First-principles data

compound; symmetry; system; method; remark; result
AlBN2; R3m; +1.5% uniaxial strain along [0001]; N12-SX; -; calculated min. direct gap 5.094 eV
Ga₂AlN₃; I4̄m2, tetragonal; at 5 GPa; r2SCAN; -; (V − V0)/V0 -2.323 %
Ca₃Ni₂O₅; Immm, orthorhombic; -; PET-OMat-S (machine-learned potential); -; "Hill-averaged shear modulus GH 68.44 GPa; Young's modulus (Voigt–Reuss–Hill average) 169.7 GPa; Poisson's ratio from the Hill-averaged bulk and shear moduli 0.240; longitudinal sound velocity vl (polycrystalline) 6.829 km/s; transverse wave speed cT in a polycrystalline solid 3.996 km/s; Debye temperature ΘD from the average sound velocity 571.4 K"
ordered Cd₀.₂Hg₀.₈Te; Imm2, orthorhombic; -; Stillinger-Weber (force field); -; bulk modulus B 42 GPa
SrNiRuGe₂; I4̄m2, tetragonal; -; PBEsol; -; formation energy from the elements -0.5 eV per atom
CaIn2PbBr6; R3; +1.5% uniaxial strain along [0001]; r2SCAN; -; "lowest ω_opt(Γ) (< 0 if imaginary) 32.06 1/cm; ε∞ (isotropic average) 3.969; orientationally averaged refractive index in the long-wavelength limit 1.992; ne − no -0.032"
Ga₆AlAs₇; I4̄m2, tetragonal; -; evGW0@r2SCAN; -; calculated min. direct gap 1.607 eV
strontium orthosilicate; I4/mmm, tetragonal; -; PBEsol; without LO-TO splitting; highest-frequency Γ mode without LO–TO splitting 611 1/cm
CaPdTe; F4̄3m, cubic; -; r2SCAN; -; calculated band gap Eg 0.4 eV
ordered Cs₀.₅Rb₀.₅Br; P3̄m1, trigonal; 2 + 2 superlattice; MS2; -; calculated band gap Eg 4.6 eV
V₄Pt; R3̄m, rhombohedral; -; PET-MAD-S 1.6 (machine-learned potential); -; bulk modulus B 191 GPa
SrMg3SnN4; Cm; +2.25% biaxial strain in the (001) plane; r2SCAN; -; lowest ω_opt(Γ) (< 0 if imaginary) 61.13 1/cm